Simulation summary

formula & space group & functional & result \\
\hline
Ho$_2$Ni$_2$Al & Immm & r2SCAN meta-GGA & Ho 5d orbital occupancy per atom 2.2; normalized first moment of the occupied Ho 5d projected density of states about E$_F$ -2.30 eV; Ni 3d orbital occupancy per atom 8.9; normalized first moment of the occupied Ni 3d projected density of states about E$_F$ -2.06 eV; Al 3p orbital occupancy per atom 2.5; normalized first moment of the occupied Al 3p projected density of states about E$_F$ -2.59 eV \\
Sr$_2$MgWN$_4$ & Pmmn & HSE06 hybrid DFT & calculated band-gap energy 2.69 eV \\
Ca$_2$PdGe$_2$ & C2/m & r2SCAN meta-GGA & absorptive part of the interband relative permittivity at 3 eV 11; absorptive part of the interband relative permittivity at 5 eV 6.7 \\
Hf$_3$Cu & P4/mmm & r2SCAN meta-GGA & Drude plasma energy ħΩ_p 2.97 eV; v$_F$,rms 3.18 ×10⁵ m/s; bulk resistivity × electron mean free path 19.6 ×10⁻¹⁶ Ω m²; ħω_p,min 2.33 eV; largest principal plasma frequency 3.25 eV; resistivity–mean free path product along the best axis 16.2 ×10⁻¹⁶ Ω m² \\
ScPd3Cu2 & Cmmm & r2SCAN meta-GGA & volume-normalised absorption cross-section of a small spherical particle in water over 400–700 nm 17 μm²/μm³; volume-normalised absorption cross-section of a small spherical particle in water over 700–1350 nm 5.1 μm²/μm³ \\
Remeika phase Nd$_3$Co$_4$Sn$_{13}$ & Pm$\bar{3}$n & r2SCAN meta-GGA & ⟨V$_{Bader}$⟩(Nd) 20.5 Å³; ⟨V$_{Bader}$⟩(Co) 15.3 Å³; ⟨V$_{Bader}$⟩(Sn) 24.4 Å³ \\
Ag$_6$NbF$_{12}$ & R$\bar{3}$ & r2SCAN meta-GGA & enthalpy of formation -1.87 eV per atom \\
C5H9CdClN2S3 & No. 2 & r2SCAN+rVV10 & effective mass of electrons at an angle of 18° to [110] 2.2 m0; effective mass of electrons at an angle of 14° to [101] 6.9 m0; effective mass of electrons at an angle of 10° to [1$\bar{1}$$\bar{1}$] 11 m0 \\
Ca$_2$RhZn$_6$ & P$\bar{3}$m1 & r2SCAN meta-GGA & maximum ρλ over the transport axes 15.6 ×10⁻¹⁶ Ω m² \\
Sc$_2$NiPt & P4/mmm & r2SCAN meta-GGA & EFG tensor eigenvalue V$_{zz}$ for Sc 1.27 ×10²¹ V/m²; quadrupole asymmetry parameter for scandium 0.51; unsigned quadrupole coupling constant (QCC) of Sc 6.76 MHz; max. NQR freq. (Sc) 1.41 MHz; EFG tensor eigenvalue V$_{zz}$ for Ni -0.12 ×10²¹ V/m²; quadrupole asymmetry parameter for nickel 0.00 \\
KGeVTe3 & P21/m & r2SCAN+rVV10 & formation energy relative to the convex hull 48 meV atom⁻¹; cohesive energy 3.50 eV per atom; calculated density 4.98 g/cm3; DFT+SOC formation energy -0.590 eV per atom \\
BaMgPd$_2$ & R$\bar{3}$m & r2SCAN meta-GGA & incompressibility 43 GPa \\